According to scalar-relativistic CCSD(T), an isolated system of one neutral iron atom and one neutral technetium atom (lowest electronic state found, head-on collision, vs. center-of-mass energy) (remark: not checked against measurements) has a r_min(E = 10 eV) of 1.391 Å, a r_min(E = 30 eV) of 1.217 Å, a r_min(E = 100 eV) of 0.999 Å, a r_min(E = 300 eV) of 0.797 Å, a r_min(E = 1000 eV) of 0.598 Å and a r_min(E = 3000 eV) of 0.4188 Å. At the scalar-relativistic PBE0 level, an isolated pair of neutral As and Xe atoms (lowest electronic state found, head-on collision, by centre-of-mass energy) (remark: not checked against measurements) shows a r_min(E = 1 eV) of 2.729 Å, a r_min(E = 3 eV) of 2.181 Å, a r_min(E = 10 eV) of 1.824 Å, a r_min(E = 30 eV) of 1.525 Å, a r_min(E = 100 eV) of 1.196 Å and a r_min(E = 300 eV) of 0.922 Å. According to scalar-relativistic ωB97M-V, an isolated pair of neutral Br and La atoms (lowest electronic state found, head-on collision, by centre-of-mass energy) (remark: not checked against measurements) has a r_min(E = 1000 eV) of 0.689 Å and a r_min(E = 3000 eV) of 0.4856 Å. According to scalar-relativistic LDA, an isolated system of one neutral rubidium atom and one neutral xenon atom (lowest electronic state found, head-on collision, vs. center-of-mass energy) (remark: not checked against measurements) has a r_min(E = 1000 eV) of 0.700 Å and a r_min(E = 3000 eV) of 0.4912 Å. According to scalar-relativistic Hartree-Fock, an isolated system of one neutral hydrogen atom and one neutral chlorine atom (lowest electronic state found, head-on collision, vs. center-of-mass energy) (remark: not checked against measurements) has a r_min(E = 1000 eV) of 0.1216 Å and a r_min(E = 3000 eV) of 0.0567 Å. According to scalar-relativistic LDA, an isolated system of one neutral sulfur atom and one neutral lead atom (lowest electronic state found, head-on collision, vs. center-of-mass energy) (remark: not checked against measurements; lacks spin-orbit coupling, which matters here) has a r_min(E = 1 eV) of 1.727 Å, a r_min(E = 3 eV) of 1.678 Å, a r_min(E = 10 eV) of 1.555 Å, a r_min(E = 30 eV) of 1.364 Å and a r_min(E = 100 eV) of 1.094 Å. According to scalar-relativistic ωB97M-V, an isolated system of one neutral bromine atom and one neutral strontium atom (lowest electronic state found, head-on collision, vs. center-of-mass energy) (remark: not checked against measurements) has a r_min(E = 1 eV) of 2.033 Å, a r_min(E = 3 eV) of 1.945 Å, a r_min(E = 10 eV) of 1.754 Å, a r_min(E = 30 eV) of 1.492 Å, a r_min(E = 100 eV) of 1.158 Å and a r_min(E = 300 eV) of 0.875 Å. At the scalar-relativistic PBE0 level, an isolated system of one neutral chromium atom and one neutral arsenic atom (lowest electronic state found, head-on collision, vs. center-of-mass energy) (remark: not checked against measurements) shows a r_min(E = 1 eV) of 1.790 Å, a r_min(E = 3 eV) of 1.688 Å, a r_min(E = 10 eV) of 1.503 Å, a r_min(E = 30 eV) of 1.277 Å, a r_min(E = 100 eV) of 1.013 Å and a r_min(E = 300 eV) of 0.776 Å. According to scalar-relativistic LDA, an isolated system of one neutral germanium atom and one neutral bismuth atom (lowest electronic state found, head-on collision, vs. center-of-mass energy) (remark: not checked against measurements; lacks spin-orbit coupling, which matters here) has a r_min(E = 1 eV) of 1.863 Å, a r_min(E = 3 eV) of 1.792 Å, a r_min(E = 10 eV) of 1.639 Å, a r_min(E = 30 eV) of 1.432 Å and a r_min(E = 100 eV) of 1.170 Å. At the scalar-relativistic MP2 level, an isolated system of one neutral tin atom and one neutral thallium atom (lowest electronic state found, head-on collision, vs. center-of-mass energy) (remark: not checked against measurements) shows a r_min(E = 300 eV) of 1.034 Å. At the scalar-relativistic r2SCAN level, an isolated system of one neutral zinc atom and one neutral zirconium atom (lowest electronic state found, head-on collision, vs. center-of-mass energy) (remark: not checked against measurements; r2SCAN's free Zr atom has a configuration that isn't the lowest in CCSD(T)) shows a r_min(E = 1 eV) of 2.091 Å, a r_min(E = 3 eV) of 1.903 Å, a r_min(E = 10 eV) of 1.623 Å, a r_min(E = 30 eV) of 1.346 Å and a r_min(E = 100 eV) of 1.057 Å. According to scalar-relativistic Hartree-Fock, an isolated system of one neutral sodium atom and one neutral titanium atom (lowest electronic state found, head-on collision, vs. center-of-mass energy) (remark: not checked against measurements) has a r_min(E = 1000 eV) of 0.4112 Å and a r_min(E = 3000 eV) of 0.2542 Å. At the scalar-relativistic Hartree-Fock level, an isolated pair of neutral O and Cl atoms (lowest electronic state found, head-on collision, by centre-of-mass energy) (remark: not checked against measurements) shows a r_min(E = 1000 eV) of 0.3369 Å and a r_min(E = 3000 eV) of 0.2051 Å. According to scalar-relativistic ωB97M-V, an isolated system of one neutral sodium atom and one neutral chlorine atom (lowest electronic state found, head-on collision, vs. center-of-mass energy) (remark: not checked against measurements) has a r_min(E = 1000 eV) of 0.383 Å and a r_min(E = 3000 eV) of 0.2337 Å. At the scalar-relativistic r2SCAN level, an isolated system of one neutral carbon atom and one neutral mercury atom (lowest electronic state found, head-on collision, vs. center-of-mass energy) (remark: not checked against measurements) shows a r_min(E = 1 eV) of 1.647 Å, a r_min(E = 3 eV) of 1.531 Å, a r_min(E = 10 eV) of 1.340 Å, a r_min(E = 30 eV) of 1.124 Å, a r_min(E = 100 eV) of 0.875 Å and a r_min(E = 300 eV) of 0.666 Å. According to scalar-relativistic Hartree-Fock, an isolated system of one neutral lithium atom and one neutral oxygen atom (lowest electronic state found, head-on collision, vs. center-of-mass energy) (remark: not checked against measurements) has a r_min(E = 1000 eV) of 0.1557 Å and a r_min(E = 3000 eV) of 0.0749 Å.